Computed values

Calculations on substitutional Ge on the Al site (next to 6 Pt and 6 W) in tetragonal WPtAl [I-4m2] (1 out of 8) with HSE06 yield a substitution energy of 0.95 eV.
Calculations on substitutional Cd on the Mg site (8-fold site) in hexagonal Mg5Au3 [P63/mcm] (1 out of 20) with PET-MAD-S 1.6 (machine-learned potential) yield a substitution energy of 0.41 eV.
Calculations on substitutional Zn on the Hg site in rhombohedral HgGeF6 [R-3] (1 out of 4) with r2SCAN+D3(BJ)-ATM yield a substitution energy of -2.69 eV.
With PBEsol, we obtain for substitutional Cu on the Zn site in tetragonal BeZnSi2P4 [I-4] (1 out of 4) a substitution energy of 0.86 eV.
Calculations on substitutional Pb on the Sn site in monoclinic SnGe2Si9 [Cm] (1 out of 4) with MACE-MPA-0 (machine-learned potential) yield a substitution energy of 0.78 eV.
Calculations on Li substituting for Ti in corundum-type Ti2O3 [R-3c] (1 in 16) with r2SCAN yield a substitution energy of 0.07 eV.
Calculations on substitutional Si on the Ge site in orthorhombic Fe2Co5Ge [Pbam] (1 out of 4) with HSE06 (remark: doubtful: the cell isn't fully relaxed) yield a substitution energy of -0.64 eV.
With SCAN, we obtain for Bi substituting for Te in Pb2CdSeTe2 [P-3m1] (1 in 8) (remark: doubtful: it includes the strain energy of another functional's geometry) a substitution energy of 1.52 eV.
With r2SCAN+SOC, we obtain for substitutional Zr on the Ti site (site 3 of 4) in monoclinic Ti5Nb3CN7 [Cm] (1 out of 10) a substitution energy of 0.18 eV.
Calculations on substitutional Cd on the Si site (site 2 of 2) in 4H-SiC (1 out of 16) with LDA (remark: doubtful: it includes the strain energy of another functional's geometry) yield a substitution energy of 5.79 eV.
With SevenNet-l3i5 (machine-learned potential), we obtain for Se substituting for O in Sr3GeO [Pnma] (1 in 8) a substitution energy of 2.75 eV.
With PBEsol, we obtain for substitutional Ni on the Cu site in cubic Ti2CoCu [Fm-3m] (1 out of 8) a substitution energy of -0.67 eV.
Calculations on substitutional Mo on the vanadium site in tetragonal VW2GeSi5 [I4mm] (1 out of 4) with optB86b-vdW (remark: doubtful: it includes the strain energy of another functional's geometry) yield a substitution energy of -0.07 eV.
With PBEsol, we obtain for substitutional Co on the Rh site in monoclinic Mn3Rh2Se8 [C2/m] (1 out of 4) (remark: not the ground state) a substitution energy of 0.28 eV.
Calculations on Ir substituting for W in WP2 [C2/m] (1 in 12) with PBEsol yield a substitution energy of 0.90 eV.
With PET-OMat-S (machine-learned potential), we obtain for Ga substituting for Al in HfFePtAl [F-43m] (1 in 8) a substitution energy of 0.52 eV.
With HSE06, we obtain for Sb substituting for Zn in chalcopyrite ZnSiAs2 [I-42d] (1 in 16) (remark: doubtful) a substitution energy of 3.69 eV.
With PBEsol, we obtain for substitutional Sn on the Ge site (site 1 of 2) in tetragonal Ge3Si5 [I-42m] (1 out of 24) a substitution energy of 0.44 eV.
Calculations on substitutional Li on the Mg site in tetragonal SrMg2In9 [P4/mmm] (1 out of 8) with optPBE-vdW (remark: doubtful: it includes the strain energy of another functional's geometry) yield a substitution energy of -0.43 eV.
With LDA, we obtain for substitutional Na on the Mg site in rhombohedral Mg2Sc3MnS8 [R-3m] (1 out of 4) (remark: doubtful: it includes the strain energy of another functional's geometry) a substitution energy of 0.97 eV.
With PBEsol, we obtain for Ta substituting for Ti in TiPtGa [P63/mmc] (1 in 12) a substitution energy of 0.88 eV.
Calculations on substitutional Zr on the Ta site (site 1 of 2) in rhombohedral TaIr3 [R-3m] (1 out of 12) with PET-MAD-S 1.6 (machine-learned potential) yield a substitution energy of -0.31 eV.
With PBEsol, we obtain for substitutional Zr on the Hf site in tetragonal HfPtNiZn [I-4m2] (1 out of 8) a substitution energy of 0.10 eV.
With LDA, we obtain for substitutional Br on the S site (site 1 of 7) in trigonal Hf2Zr2S7Se [P3m1] (1 out of 28) (remark: doubtful: it includes the strain energy of another functional's geometry) a substitution energy of -0.21 eV.
With HSE06, we obtain for substitutional Sn on the Si site (site 3 of 5) in trigonal Ge2Si5C5 [P3m1] (1 out of 20) a substitution energy of 0.81 eV.
Calculations on substitutional Si on the Sn site in cubic BaSnO3 [Pm-3m] (1 out of 8) with r2SCAN yield a substitution energy of -1.28 eV.
Calculations on K substituting for Sr (site 1 of 2) in Sr2CuO2ClBr [I4mm] (1 in 10) with r2SCAN yield a substitution energy of 3.33 eV.
Calculations on substitutional Te on the Sb site in chalcopyrite ZnGeSb2 [I-42d] (1 out of 16) with HSE06 yield a substitution energy of 0.42 eV.
Calculations on substitutional Sn on the Al site (site 1 of 2) in tetragonal MgZr12Al3 [P4/mmm] (1 out of 6) with optB88-vdW (remark: doubtful: it includes the strain energy of another functional's geometry) yield a substitution energy of 0.13 eV.
Calculations on substitutional Ga on the Zn site in rhombohedral Sc4Ir2PdZn [R-3m] (1 out of 4) with r2SCAN yield a substitution energy of -0.22 eV.
Calculations on substitutional Mg on the Ca site (14-fold site) in trigonal Ca9Sn3O2 [P-3m1] (1 out of 18) with r2SCAN+D3(BJ) yield a substitution energy of 1.34 eV.
Calculations on substitutional Mg on the Ti site in Ti2GaC MAX phase [P63/mmc] (1 out of 16) with r2SCAN+SOC (remark: doubtful: it includes the strain energy of another functional's geometry) yield a substitution energy of 2.40 eV.